Computed values

beta-aluminum titanate in Cmcm, Cu incorporated on the Al sublattice, sublattice concentration 1/12; BEEF-vdW (remark: doubtful: it includes the strain energy of another functional's geometry); substitutional energy 7.41 eV
intermetallic Au3Ag3Al2 in P-62m, Hg incorporated on the Au sublattice, sublattice concentration 1/9; DFT (PBEsol); substitutional energy 0.88 eV
zirconium gallium antimonide Zr5Ga2Sb in Fmmm, neutral Zr-on-Ga antisite, 32-atom cell, chemical potentials of the pure elements; HSE06 hybrid DFT (remark: doubtful: it includes the strain energy of another functional's geometry); formation energy 2.15 eV
intermetallic MnFe2Co3 in P4/mmm; MACE-MPA-0 (machine-learned potential); bulk modulus K 203 GPa
Pb4Se3Te in Cmmm, neutral vacancy on the Se sublattice (site 2 of 2), 32 atoms per supercell; HSE06 hybrid DFT (remark: doubtful: the k-points may have missed a band edge, or a crossing of bands); calculated largest eigenvalue gap in the neighborhood of the Fermi level 0.514 eV; calculated energy separation between the highest filled and lowest empty states 0.514 eV
dehydroxylated pyrophyllite (Al2Si4O11), ultrathin sheet, 2 ML; vdW-DF-C09; IP 6.91 eV
L12 TiIr3 in Pm-3m, W incorporated on the Ir sublattice, dopant: W, 8.33%; DFT-LDA; density of states within about 0.4 eV of the Fermi energy 0.691 states/eV per atom
V2MoSi in Ama2, (110) surface, 7.7 Å film; HSE06 hybrid DFT; density of states within about 0.2 eV of the Fermi energy 0.558 states/eV per atom
iron(II,III) oxide (Fe3O4) in I41/amd, Re incorporated on the Fe sublattice (6-fold site), sublattice concentration 1/12; r2SCAN meta-GGA (remark: doubtful); substitutional energy 0.74 eV
uranium chromium carbide UCrC2 in Pnma, Si incorporated on the C sublattice (6-fold site), sublattice concentration 1/16; HSE06 hybrid DFT (remark: doubtful: it includes the strain energy of another functional's geometry); substitutional energy 2.44 eV
Ni6SiGe in Fm-3m; r2SCAN meta-GGA; polycrystalline transverse sound velocity 3.495 km s⁻¹; θ_D from the mean sound velocity 526.7 K
Ru5GeSi4 in P4/mmm, (110) facet, t_film = 4.1 Å; N12; WF 4.48 eV
Zn4Se3Te in Amm2, neutral Te-on-Se antisite (site 1 of 2), 32 atoms per supercell; r2SCAN meta-GGA; calculated largest eigenvalue gap in the neighborhood of the Fermi level 1.320 eV; calculated energy separation between the highest filled and lowest empty states 1.320 eV
zirconium aluminum phosphide Zr6Al2P in P-62m, neutral Zr interstitial, 27 atoms per supercell; r²SCAN+D3(BJ); density of states within about 0.4 eV of the Fermi energy 0.771 states/eV per atom
tantalum niobium molybdenum phosphide TaNbMoP3 in Amm2, (010) facet, t_film = 8.1 Å; r²SCAN+SOC (remark: doubtful: the cells may differ in a second way, such as a distortion that only some of them made, so their differences needn't come from the stated change); WF 4.32 eV
CoTeBr in C2/m; DFT-LDA (remark: doubtful: the gap is so narrow that the bands may be inverted); electron effective mass 0.55 m_0